Calculations on Cu$_2$SnSr (space group #166) with PBEsol yield a density of states N(E) averaged over approximately E$_F$ ± 0.2 eV of 0.300 states/eV per atom, an average Fermi velocity of 7.408 10⁵ m/s, a G$_{Hill}$ of 28.08 GPa, a Young's modulus E in the Hill approximation of 72.03 GPa, a C$_{11}$ of 136.7 GPa and a C$_{12}$ of 61.26 GPa.